| Compound | Case | Functional | Remark | ¹⁷O QCC (C_Q) [MHz] |
|---|---|---|---|---|
| InGaZnO4 in the amorphous state | O atom (bonded to 3 In; 3.42 Å from the defect) at an O vacancy holding one H (charge +1; as H on metal; the missing O was bonded to 3 In and 1 Zn; nearest metals Zn at 1.8 Å, In at 2.1 Å, In at 2.4 Å, In at 2.5 Å and Ga at 3.6 Å) | LAK on r2SCAN geometries | such values missed their lab check; a learned potential made the glass | 4.24 |